{"compound": "cubic Cu₃TaSe₄(100)/TiO₂(112) [I4₁/amd]", "method": "r2SCAN+rVV10 with HSE06 band edges", "valence-band edge of Cu₃TaSe₄ above that of TiO₂ [eV]": 2.65, "conduction-band edge of Cu₃TaSe₄ above that of TiO₂ [eV]": 1.45}
{"compound": "cubic NaF(100)/rhombohedral MoS₂(0001)", "method": "r2SCAN+rVV10 with HSE06 band edges", "valence-band edge of NaF above that of MoS₂ [eV]": -2.72, "conduction-band edge of NaF above that of MoS₂ [eV]": 4.70}
{"compound": "cubic NaCl(110)/cubic Gd₂O₃(110)", "method": "r2SCAN+rVV10 with HSE06 band edges", "remark": "4f levels left out", "valence-band edge of NaCl above that of Gd₂O₃ [eV]": -0.296, "conduction-band edge of NaCl above that of Gd₂O₃ [eV]": 0.998}
{"compound": "hexagonal BN(0001)/monoclinic CaGa₄O₇(201̄)", "method": "r2SCAN+rVV10 with HSE06 band edges", "valence-band edge of BN above that of CaGa₄O₇ [eV]": 0.163, "conduction-band edge of BN above that of CaGa₄O₇ [eV]": 1.20}